the reaction MoF5* + SiCl3* → MoF4* + SiCl3F* on Si-terminated Mo5Si3(110) / rev-vdW-DF2 (remark: this method missed its lab check; a much lower path may exist; further bonds break past the saddle) / activation energy Ea (reference: reactants adsorbed separately): 1.53 eV
molybdenite (MoS2) (space group P63/mmc), complex of carbon incorporated on the sulfur sublattice and carbon incorporated on the sulfur sublattice (C_S–C_S), 2H structure, lattice constants fixed to experiment, defect charge 0, point group D3h / r²SCAN / length of the defect's C-C bond: 1.708 Å / total magnetic moment (spin contribution): 0 Bohr magnetons
a single Co adatom on monolayer WS2 under 3% of biaxial tension / r²SCAN+rVV10 (remark: this method missed its lab check on metal adatoms) / adsorption energy relative to the free atom (negative = bound): -2.261 eV
hydroxylated rutile SnO2(110), with 4.7 terminal OH and 4.7 bridging OH per nm², ordered monolayer of the aminosilane C16H37NSi (O-H* + R-SiMe2(NMe2) → O-SiMe2R* + HNMe2, R = dodecyl), 3.11 molecules per nm², 2 per cell / BEEF-vdW on rev-vdW-DF2 geometries (remark: not checked against measurements; sensitive to the slab's thickness) / monolayer formation energy per molecule from the uncoated substrate and the vapor (negative values favorable): -0.77 eV
amorphous In-Ga oxide (In:Ga = 1:5), Ga atom (bonded to 4 O; 2.31 Å from the defect) at interstitial H (charge -1; as a hydroxyl; nearest metals Ga at 2.3 Å, Ga at 2.6 Å, In at 2.7 Å, Ga at 2.8 Å and Ga at 3.1 Å) / HSE06 on r²SCAN geometries (remark: such values missed their lab check; a learned potential made the glass; metals trap two of the electrons, and in HSE06 such forms are almost never as stable as charge +1) / NQCC C_Q for Ga-71: 17.2 MHz
Si3H8* → SiH3SiHSiH3* + H*, Co/Si-terminated CoSi(100), 3.2 Me-amd nm⁻² precoverage, 1.56 nm² cell, Me-amd: N,N'-dimethylacetamidinate / rev-vdW-DF2 (remark: this method missed its lab check on clean surfaces' barriers; it may split as it lands; the layer has a lower arrangement that the search missed; the barrier may be far too high, as the path may not begin at the reactant's lowest pose) / activation energy from the adsorbed reactant: 1.19 eV
an O dangling bond (backed by one Si) near the interface of SiO2 on 3C-SiC(001), 3.6 Å into the amorphous SiO2 from interface 1, Fermi level at the VBM of 3C-SiC, against H2 molecules / HISS (remark: one site in one model; its depth differs with its charge; not checked against measurements) / ΔEf (q = -1) from the H-terminated site: 5.08 eV
transition state for F penetration into the Ru(10-10) surface, between the most favorable site in the first 2.15 Å below the surface and the most favorable one 2.15–4.3 Å down, 1.4 F atoms/nm² / rev-vdW-DF2 / largest shift in a host atom's position: 0.64 Å / deformation energy E_def of the host lattice: 3.41 eV